Relaxed structures from a DFT study of Fe on Zn's site at the Se core of the 30° Shockley partial in ZnSe (F-43m)

They can include metastable forms and reference structures, such as a clean host or a free molecule. Learned potentials proposed many of the starting structures, and made any amorphous part.

The defect in the perfect supercell (FeSe288Zn287, charge -2, net moment 3.1 μB), relaxed in r2SCAN:
576
Lattice="20.8208 -19.63 0 20.8208 19.63 0 0 0 16.0279" pbc="T T T"
Se 20.821 -17.179 0
Zn 23.133 -16.36 0
Se 16.194 -13.905 0
Se 23.134 -13.907 0
Zn 18.507 -13.089 0
Zn 25.448 -13.086 -0.001
Se 11.567 -10.633 0
Se 18.507 -10.634 0
Se 25.446 -10.635 0
Zn 13.88 -9.816 0
Zn 20.822 -9.817 0
Se 13.881 -7.362 0
Se 20.82 -7.363 0
Se 27.752 -7.362 0.004
Zn 9.253 -6.543 0
Zn 16.195 -6.544 0
Zn 23.136 -6.546 0
Se 9.254 -4.09 0
Se 16.195 -4.09 0
Se 23.136 -4.091 0
Se 30.081 -4.095 0
Zn 4.624 -3.272 0
Zn 11.567 -3.271 0
Zn 18.509 -3.273 0
Se 4.627 -0.819 0
Se 11.567 -0.818 0
Se 18.509 -0.82 0
Se 25.45 -0.82 0
Se 32.385 -0.81 0.004
Se 39.328 -0.821 -0.001
Zn 6.94 0.001 0
Zn 13.881 0.002 0
Zn 20.823 -0.001 -0.001
Se 6.941 2.453 0
Se 13.881 2.454 -0.001
Se 20.821 2.452 -0.001
Se 27.762 2.452 0
Se 34.701 2.455 0.001
Zn 9.255 3.277 0
Zn 16.194 3.275 -0.001
Zn 23.135 3.271 -0.001
Zn 30.076 3.27 0
Zn 37.014 3.269 -0.001
Se 9.256 5.726 -0.001
Se 16.193 5.724 -0.001
Se 23.134 5.724 -0.001
Se 30.074 5.726 0
Zn 18.503 6.548 0
Zn 25.447 6.542 0
Zn 32.388 6.542 0
Se 18.505 8.998 -0.001
Se 25.447 8.996 0
Zn 20.814 9.816 0
Zn 27.76 9.815 0
Zn 13.887 9.85 0.009
Se 20.821 12.269 -0.001
Se 27.761 12.269 0
Zn 16.163 13.068 0.01
Zn 23.13 13.085 -0.001
Se 23.134 15.54 0
Zn 20.816 19.626 0
Zn 19.662 -16.362 2.003
Se 19.664 -13.907 2.004
Se 26.606 -13.904 2.003
Zn 15.037 -13.089 2.004
Zn 21.978 -13.088 2.003
Se 15.037 -10.634 2.004
Se 21.977 -10.635 2.004
Se 28.921 -10.63 2.001
Zn 10.41 -9.816 2.003
Zn 17.351 -9.817 2.003
Zn 24.293 -9.816 2.003
Se 10.411 -7.362 2.003
Se 17.35 -7.363 2.003
Se 24.287 -7.362 2.006
Se 31.235 -7.357 1.997
Zn 33.569 -6.561 1.978
Zn 12.724 -6.544 2.003
Zn 19.665 -6.545 2.003
Zn 26.605 -6.546 2.003
Se 5.784 -4.09 2.003
Se 12.724 -4.09 2.003
Se 19.665 -4.091 2.003
Se 26.606 -4.09 2.004
Se 33.54 -4.095 1.997
Zn 8.096 -3.271 2.003
Zn 15.038 -3.271 2.003
Zn 21.981 -3.274 2.003
Zn 28.928 -3.28 1.994
Zn 35.85 -3.285 1.992
Se 1.157 -0.819 2.003
Se 8.097 -0.818 2.003
Se 15.038 -0.819 2.003
Se 21.979 -0.82 2.003
Se 28.918 -0.82 2.004
Se 35.856 -0.823 2.002
Zn 3.468 -0.001 2.003
Zn 10.411 0.002 2.003
Zn 17.352 0 2.003
Zn 24.294 -0.003 2.002
Zn 31.232 -0.001 2.003
Zn 38.166 -0.007 2.001
Se 3.471 2.453 2.003
Se 10.411 2.454 2.003
Se 17.351 2.452 2.002
Se 24.292 2.452 2.003
Se 31.229 2.457 2.006
Se 38.171 2.45 2.003
Zn 5.785 3.274 2.003
Zn 12.724 3.277 2.003
Zn 19.664 3.272 2.003
Zn 26.606 3.269 2.003
Zn 33.544 3.269 2.003
Se 12.724 5.726 2.002
Se 19.664 5.724 2.002
Se 26.604 5.724 2.003
Se 33.544 5.725 2.004
Zn 15.039 6.544 2.005
Zn 21.976 6.544 2.003
Zn 28.917 6.542 2.003
Zn 8.101 6.55 2.001
Se 15.042 8.988 2.008
Se 21.977 8.997 2.002
Se 28.917 8.997 2.003
Zn 10.42 9.826 1.992
Zn 17.347 9.817 2.006
Zn 24.288 9.815 2.003
Se 17.36 12.267 2.008
Se 24.292 12.268 2.003
Zn 19.664 13.084 2.006
Zn 26.603 13.087 2.003
Se 19.663 15.539 2.002
Zn 21.973 16.356 2.003
Se 20.821 -17.179 4.007
Zn 23.134 -16.359 4.007
Se 16.193 -13.908 4.007
Se 23.135 -13.905 4.007
Zn 18.507 -13.09 4.007
Zn 25.45 -13.085 4.006
Se 11.567 -10.634 4.007
Se 18.507 -10.635 4.007
Se 25.45 -10.633 4.007
Zn 13.88 -9.817 4.007
Zn 20.821 -9.817 4.007
Zn 27.767 -9.813 4.004
Se 13.88 -7.362 4.007
Se 20.819 -7.363 4.008
Se 27.763 -7.36 4.006
Zn 9.254 -6.543 4.007
Zn 16.194 -6.544 4.007
Zn 23.134 -6.545 4.008
Zn 30.085 -6.548 3.996
Se 9.254 -4.089 4.007
Se 16.194 -4.091 4.007
Se 23.135 -4.091 4.007
Se 30.075 -4.091 4.006
Se 37.012 -4.093 4.005
Zn 4.625 -3.272 4.007
Zn 11.567 -3.271 4.007
Zn 18.509 -3.273 4.006
Zn 25.452 -3.274 4.006
Zn 32.395 -3.281 3.997
Se 4.627 -0.818 4.007
Se 11.568 -0.818 4.007
Se 18.508 -0.82 4.006
Se 25.448 -0.819 4.007
Se 32.386 -0.821 4.007
Se 39.326 -0.821 4.006
Zn 6.94 0.002 4.007
Zn 13.881 0.002 4.007
Zn 20.823 -0.001 4.006
Zn 27.764 -0.004 4.006
Zn 34.7 -0.008 4.004
Se 6.941 2.455 4.007
Se 13.881 2.453 4.007
Se 20.821 2.452 4.006
Se 27.76 2.452 4.007
Se 34.7 2.45 4.007
Zn 9.255 3.277 4.006
Zn 16.195 3.27 4.008
Zn 23.135 3.27 4.006
Zn 30.074 3.271 4.008
Zn 37.013 3.266 4.006
Se 9.255 5.728 4.006
Se 16.197 5.72 4.008
Se 23.134 5.724 4.006
Se 30.073 5.726 4.008
Zn 18.508 6.543 4.007
Zn 25.447 6.542 4.006
Zn 32.387 6.541 4.007
Zn 11.571 6.551 4.005
Se 11.569 9 4.004
Se 18.511 8.994 4.008
Se 25.448 8.996 4.006
Zn 13.886 9.818 4.005
Zn 20.82 9.814 4.007
Zn 27.76 9.815 4.006
Se 13.882 12.267 4.011
Se 20.826 12.267 4.009
Se 27.762 12.269 4.006
Zn 16.193 13.08 4.005
Zn 23.135 13.086 4.008
Se 23.134 15.54 4.007
Zn 18.501 16.351 4.005
Zn 20.817 19.626 4.006
Zn 19.662 -16.362 6.01
Se 19.664 -13.907 6.01
Se 26.606 -13.904 6.01
Zn 15.036 -13.09 6.01
Zn 21.978 -13.088 6.01
Se 15.036 -10.635 6.01
Se 21.979 -10.634 6.01
Se 28.92 -10.631 6.01
Zn 10.41 -9.816 6.01
Zn 17.35 -9.817 6.01
Zn 24.294 -9.815 6.01
Se 10.41 -7.361 6.01
Se 17.349 -7.363 6.01
Se 24.292 -7.362 6.01
Se 31.231 -7.359 6.01
Zn 12.724 -6.544 6.01
Zn 19.663 -6.545 6.01
Zn 26.61 -6.545 6.01
Zn 33.549 -6.547 6.01
Se 5.784 -4.089 6.01
Se 12.724 -4.09 6.01
Se 19.664 -4.091 6.01
Se 26.606 -4.09 6.01
Se 33.542 -4.091 6.01
Zn 8.097 -3.27 6.01
Zn 15.038 -3.272 6.01
Zn 21.98 -3.273 6.01
Zn 28.925 -3.277 6.01
Zn 35.856 -3.281 6.01
Se 1.156 -0.819 6.01
Se 8.098 -0.817 6.01
Se 15.038 -0.819 6.01
Se 21.978 -0.819 6.01
Se 28.918 -0.82 6.01
Se 35.856 -0.822 6.011
Zn 3.468 -0.001 6.01
Zn 10.411 0.003 6.01
Zn 17.352 -0.003 6.01
Zn 24.293 -0.002 6.01
Zn 31.234 -0.006 6.01
Zn 38.168 -0.007 6.01
Se 17.353 2.449 6.01
Se 3.471 2.453 6.01
Se 10.411 2.455 6.01
Se 24.29 2.453 6.01
Se 31.23 2.452 6.01
Se 38.171 2.45 6.01
Zn 5.784 3.274 6.01
Zn 12.725 3.276 6.01
Zn 19.665 3.27 6.01
Zn 26.605 3.27 6.01
Zn 33.544 3.266 6.01
Se 12.725 5.727 6.01
Se 19.666 5.722 6.01
Se 26.604 5.725 6.01
Se 33.544 5.723 6.01
Zn 8.101 6.548 6.01
Zn 15.039 6.545 6.01
Zn 21.978 6.542 6.01
Zn 28.916 6.544 6.01
Se 15.04 8.994 6.01
Se 21.98 8.995 6.011
Se 28.917 8.998 6.01
Zn 10.418 9.819 6.01
Zn 17.351 9.814 6.01
Zn 24.291 9.814 6.011
Se 17.354 12.267 6.011
Se 24.295 12.268 6.011
Zn 19.663 13.083 6.011
Zn 26.606 13.087 6.01
Se 19.663 15.539 6.011
Zn 21.974 16.355 6.01
Se 20.821 -17.179 8.014
Zn 23.134 -16.359 8.014
Se 16.193 -13.908 8.014
Se 23.135 -13.906 8.014
Zn 18.507 -13.09 8.014
Zn 25.45 -13.085 8.014
Se 11.567 -10.634 8.014
Se 18.507 -10.635 8.014
Se 25.45 -10.633 8.014
Zn 13.88 -9.817 8.014
Zn 20.821 -9.817 8.013
Zn 27.767 -9.813 8.017
Se 13.88 -7.362 8.014
Se 20.819 -7.363 8.013
Se 27.763 -7.36 8.014
Zn 9.254 -6.543 8.014
Zn 16.194 -6.544 8.014
Zn 23.134 -6.545 8.012
Zn 30.085 -6.548 8.024
Se 9.254 -4.089 8.014
Se 16.194 -4.091 8.014
Se 23.135 -4.091 8.013
Se 30.075 -4.091 8.015
Se 37.012 -4.093 8.016
Zn 4.625 -3.272 8.014
Zn 11.567 -3.271 8.014
Zn 18.509 -3.273 8.014
Zn 25.452 -3.274 8.015
Zn 32.395 -3.281 8.024
Se 4.627 -0.818 8.014
Se 11.568 -0.818 8.014
Se 18.508 -0.82 8.014
Se 25.448 -0.819 8.014
Se 32.386 -0.821 8.014
Se 39.326 -0.821 8.015
Zn 6.94 0.002 8.014
Zn 13.881 0.002 8.014
Zn 20.823 -0.001 8.014
Zn 27.764 -0.004 8.015
Zn 34.7 -0.008 8.017
Se 6.941 2.455 8.014
Se 13.881 2.453 8.014
Se 20.821 2.452 8.015
Se 27.761 2.452 8.014
Se 34.7 2.45 8.014
Zn 9.255 3.277 8.014
Zn 16.195 3.27 8.013
Zn 23.135 3.27 8.015
Zn 30.074 3.271 8.013
Zn 37.013 3.266 8.014
Se 9.255 5.728 8.014
Se 16.197 5.72 8.012
Se 23.134 5.724 8.015
Se 30.073 5.726 8.013
Zn 18.508 6.543 8.014
Zn 25.447 6.542 8.014
Zn 32.387 6.541 8.014
Zn 11.571 6.551 8.016
Se 11.569 9 8.016
Se 18.511 8.994 8.013
Se 25.448 8.996 8.015
Zn 13.886 9.818 8.016
Zn 20.82 9.814 8.014
Zn 27.76 9.815 8.014
Se 13.881 12.267 8.009
Se 20.826 12.267 8.012
Se 27.762 12.269 8.014
Zn 16.192 13.08 8.016
Zn 23.135 13.086 8.013
Se 23.134 15.54 8.014
Zn 18.501 16.351 8.016
Zn 20.817 19.626 8.014
Zn 19.662 -16.362 10.018
Se 19.664 -13.907 10.017
Se 26.606 -13.904 10.018
Zn 15.037 -13.089 10.017
Zn 21.977 -13.089 10.017
Se 15.037 -10.634 10.017
Se 21.977 -10.635 10.017
Se 28.921 -10.63 10.019
Zn 10.41 -9.816 10.017
Zn 17.351 -9.817 10.017
Zn 24.292 -9.816 10.017
Se 10.411 -7.362 10.018
Se 17.35 -7.363 10.017
Se 24.287 -7.362 10.015
Se 31.234 -7.357 10.023
Zn 33.568 -6.561 10.042
Zn 12.724 -6.544 10.017
Zn 19.665 -6.545 10.017
Zn 26.604 -6.546 10.017
Se 5.784 -4.09 10.017
Se 12.724 -4.09 10.017
Se 19.665 -4.091 10.017
Se 26.606 -4.09 10.016
Se 33.54 -4.096 10.024
Zn 8.096 -3.271 10.017
Zn 15.038 -3.271 10.017
Zn 21.981 -3.274 10.018
Zn 28.928 -3.28 10.027
Zn 35.85 -3.285 10.029
Se 1.157 -0.819 10.017
Se 8.097 -0.818 10.017
Se 15.038 -0.819 10.018
Se 21.979 -0.82 10.018
Se 28.918 -0.82 10.016
Se 35.856 -0.823 10.02
Zn 3.468 -0.001 10.017
Zn 10.411 0.002 10.017
Zn 17.352 0 10.018
Zn 24.294 -0.003 10.018
Zn 31.232 -0.001 10.018
Zn 38.166 -0.007 10.02
Se 3.471 2.453 10.017
Se 10.411 2.454 10.017
Se 17.351 2.452 10.018
Se 24.292 2.452 10.018
Se 31.229 2.457 10.015
Se 38.171 2.45 10.018
Zn 5.785 3.274 10.018
Zn 12.724 3.277 10.018
Zn 19.664 3.272 10.018
Zn 26.606 3.269 10.018
Zn 33.544 3.269 10.018
Se 12.724 5.726 10.019
Se 19.664 5.724 10.019
Se 26.604 5.724 10.018
Se 33.544 5.725 10.017
Zn 8.101 6.55 10.02
Zn 15.039 6.544 10.015
Zn 21.976 6.544 10.018
Zn 28.917 6.542 10.017
Se 15.042 8.988 10.012
Se 21.977 8.996 10.019
Se 28.917 8.997 10.018
Zn 10.42 9.826 10.028
Zn 17.347 9.817 10.015
Zn 24.288 9.814 10.018
Se 17.36 12.267 10.013
Se 24.292 12.268 10.018
Zn 19.663 13.084 10.015
Zn 26.603 13.087 10.018
Se 19.663 15.539 10.019
Zn 21.972 16.356 10.018
Se 20.821 -17.179 12.021
Zn 23.133 -16.36 12.021
Se 16.194 -13.905 12.021
Se 23.134 -13.907 12.021
Zn 18.507 -13.089 12.021
Zn 25.448 -13.087 12.021
Se 11.567 -10.633 12.021
Se 18.507 -10.634 12.021
Se 25.445 -10.635 12.02
Zn 13.88 -9.816 12.021
Zn 20.822 -9.817 12.021
Zn 27.763 -9.812 12.024
Se 13.881 -7.362 12.021
Se 20.82 -7.363 12.02
Se 27.751 -7.362 12.016
Zn 9.253 -6.543 12.021
Zn 16.195 -6.544 12.021
Zn 23.136 -6.546 12.021
Se 9.254 -4.09 12.021
Se 16.195 -4.09 12.021
Se 23.136 -4.091 12.021
Se 30.081 -4.095 12.02
Se 37.01 -4.096 12.027
Zn 4.624 -3.272 12.021
Zn 11.567 -3.271 12.021
Zn 18.509 -3.273 12.021
Zn 25.455 -3.277 12.022
Se 4.627 -0.819 12.021
Se 11.567 -0.818 12.021
Se 18.509 -0.82 12.021
Se 25.45 -0.82 12.021
Se 32.385 -0.811 12.017
Se 39.328 -0.822 12.021
Zn 6.94 0.001 12.021
Zn 13.881 0.002 12.021
Zn 20.823 -0.001 12.021
Zn 27.767 -0.006 12.023
Zn 34.698 -0.004 12.025
Se 6.941 2.453 12.021
Se 13.881 2.454 12.021
Se 20.821 2.452 12.021
Se 27.762 2.451 12.021
Se 34.701 2.455 12.02
Zn 9.255 3.276 12.021
Zn 16.194 3.275 12.021
Zn 23.135 3.271 12.021
Zn 30.076 3.27 12.021
Zn 37.014 3.269 12.021
Se 9.256 5.726 12.021
Se 16.193 5.724 12.022
Se 23.134 5.724 12.021
Se 30.074 5.726 12.021
Zn 18.503 6.548 12.021
Zn 25.447 6.542 12.021
Zn 32.388 6.542 12.021
Zn 11.569 6.56 12.023
Se 11.571 9.002 12.027
Se 18.504 8.998 12.022
Se 25.447 8.996 12.021
Zn 13.887 9.85 12.011
Zn 20.814 9.816 12.021
Zn 27.76 9.814 12.021
Se 13.875 12.271 12.032
Se 20.821 12.269 12.022
Se 27.761 12.269 12.021
Zn 16.162 13.068 12.012
Zn 23.13 13.085 12.021
Se 23.134 15.54 12.021
Zn 18.491 16.349 12.023
Zn 20.816 19.626 12.021
Zn 30.082 -6.561 12.052
Zn 32.407 -3.276 12.052
Zn 19.664 -16.36 14.024
Se 19.665 -13.905 14.024
Se 26.602 -13.909 14.024
Zn 15.037 -13.089 14.024
Zn 21.978 -13.088 14.024
Se 15.037 -10.634 14.024
Se 21.977 -10.634 14.024
Se 28.912 -10.64 14.024
Zn 10.41 -9.816 14.024
Zn 17.351 -9.817 14.024
Zn 24.293 -9.816 14.024
Zn 31.222 -9.779 14.024
Se 10.411 -7.362 14.024
Se 17.351 -7.362 14.024
Se 24.288 -7.363 14.024
Se 31.241 -7.357 14.024
Zn 12.724 -6.544 14.024
Zn 19.665 -6.545 14.024
Zn 26.608 -6.549 14.024
Fe 33.544 -6.545 14.024
Se 5.783 -4.09 14.024
Se 12.724 -4.09 14.024
Se 19.666 -4.091 14.024
Se 26.609 -4.092 14.024
Se 33.543 -4.103 14.025
Zn 8.096 -3.271 14.024
Zn 15.038 -3.271 14.024
Zn 21.981 -3.274 14.024
Zn 28.934 -3.284 14.024
Zn 35.82 -3.278 14.024
Se 1.156 -0.82 14.024
Se 8.097 -0.818 14.024
Se 15.038 -0.818 14.024
Se 21.979 -0.82 14.024
Se 28.921 -0.822 14.024
Se 35.862 -0.812 14.025
Zn 3.467 -0.002 14.024
Zn 10.411 0.003 14.024
Zn 17.352 0 14.024
Zn 24.295 -0.003 14.024
Zn 31.237 -0.003 14.024
Zn 38.168 -0.002 14.024
Se 3.469 2.451 14.024
Se 10.411 2.454 14.024
Se 17.351 2.452 14.024
Se 24.292 2.452 14.024
Se 31.23 2.456 14.024
Se 38.173 2.455 14.024
Zn 5.782 3.271 14.024
Zn 12.724 3.279 14.024
Zn 19.664 3.273 14.024
Zn 26.606 3.269 14.024
Zn 33.545 3.269 14.024
Se 12.724 5.727 14.024
Se 19.663 5.725 14.024
Se 26.604 5.724 14.024
Se 33.544 5.726 14.024
Zn 8.096 6.545 14.024
Zn 21.975 6.544 14.024
Zn 28.917 6.542 14.024
Zn 15.035 6.559 14.024
Se 15.031 9.001 14.024
Se 21.976 8.997 14.024
Se 28.918 8.997 14.024
Zn 17.335 9.825 14.024
Zn 24.287 9.814 14.024
Se 17.344 12.272 14.024
Se 24.291 12.268 14.024
Zn 19.648 13.082 14.024
Zn 26.603 13.086 14.024
Se 19.662 15.538 14.024
Zn 21.97 16.354 14.024
Zn 27.763 -9.812 16.024
Zn 30.083 -6.561 15.996
Se 37.01 -4.096 16.022
Zn 25.455 -3.277 16.026
Zn 32.406 -3.275 15.996
Zn 27.767 -0.006 16.026
Zn 34.698 -0.004 16.024
Zn 11.569 6.561 16.026
Se 11.571 9.003 16.022
Se 13.876 12.271 16.016
Zn 18.491 16.349 16.026
